Computed values

| Crystal | Space group | Functional | Remark | net spin moment [μ_B/atom] |
|---|---|---|---|---|
| monoclinic ZrSe3 | #11 | HSE06+D3 | - | 0.00 |
| orthorhombic HfV2O6 | #60 | HSEsol | the magnetic order is undecided | 0.22 |